the LaAs$_2$ (001) surface (P2$_1$/c) (20.3 Å thin film) was studied in rSCAN, where its ionisation energy equals 3.71 eV. Within r²SCAN, the ordered Na$_{0.5}$Li$_{0.5}$BeAs (11$\bar{2}$0) surface (P$\bar{3}$m1) (5.7 Å thin film) is found to have an ionisation energy of 4.75 eV. the CaAl$_2$Te$_4$ (100) surface (P4/nbm) (8.0 Å thin film) was studied in r²SCAN, where its ionisation energy equals 6.00 eV. In experiments on CdS (P63mc), the ionisation energy is 7.21 eV. Within r²SCAN, the CdS (001) surface (P4$_2$/mnm) (10.4 Å thin film) is found to have an ionisation energy of 6.10 eV. the ordered PbS$_{0.5}$Te$_{0.5}$ (11$\bar{2}$0) surface (R3m) (6.4 Å thin film) was studied in DFT-LDA, where its ionisation energy equals 4.80 eV. Within r²SCAN, the ullmannite-type IrSbSe (001) surface (12.4 Å thin film) is found to have an ionisation energy of 5.07 eV. Fluorine-site hydrogen in a sheet of ZrP$_2$O$_6$F$_2$ (1 out of 6) was studied in r²SCAN+SOC (remark: doubtful), where its ionisation energy equals 7.84 eV. A 2D slab of ordered InSe$_{0.75}$S$_{0.25}$ (Pm) (number of layers: 1) was studied in rVV10 (remark: doubtful), where its ionisation energy equals 6.11 eV.